First-principles data

* Mn3Al4Si2 (C2): DFT (r2SCAN) magnetic moment 0.08 Bohr magnetons per atom
* Na₃CeF₈ (#221): DFT (r2SCAN) magnetic moment 0.08 Bohr magnetons per atom
* Ba₂FeUS₅ (#36): r2SCAN+rVV10 magnetic moment 0.00 Bohr magnetons per atom
* MnCuAl₂ (#123): DFT (r2SCAN) magnetic moment 0.71 Bohr magnetons per atom
* CeNi₂P₂ (#139): DFT (r2SCAN) magnetic moment 0.00 Bohr magnetons per atom
* Mn₂Ti₂O₅Br₂ (#139): r2SCAN+U+rVV10 magnetic moment 0.00 Bohr magnetons per atom
* Nb₂Ni₉Cu (#123): DFT (r2SCAN) magnetic moment 0.03 Bohr magnetons per atom
* BaEu(CN₂)Br₂ (#8): DFT (r2SCAN) magnetic moment 1.00 Bohr magnetons per atom
* C17H13ClCuN2O6 (P-1): r2SCAN+rVV10 magnetic moment 0.03 Bohr magnetons per atom
* YFe₂Co (#166): DFT (r2SCAN) magnetic moment 1.49 Bohr magnetons per atom
* Mn₆Ga₂₉ (#2): DFT (r2SCAN) magnetic moment 0.00 Bohr magnetons per atom
* PuNi3-type GdFe₃: DFT (r2SCAN) magnetic moment 0.15 Bohr magnetons per atom [measured: saturation moment per atom = 0.468 μB]